Al2O3 on As-terminated In0.5Ga0.5As(001), As atom (bonded to 1 Ga at 2.42 Å, 2 Al at 2.45 to 2.63 Å and 1 In at 2.63 Å; 3.7 Å from the defect's centre; 1.0 Å into the In0.5Ga0.5As from the interface) at a regular As-As bond with added F (charge -1; 0.2 Å into the In0.5Ga0.5As from the interface) in a stack by HSE06 (remark: one small model of the interface; the alloy is an ordered stand-in; the passivant doesn't stay bonded at the defect) → ground-state intrinsic atomic orbital charge q_IAO of As -0.31 e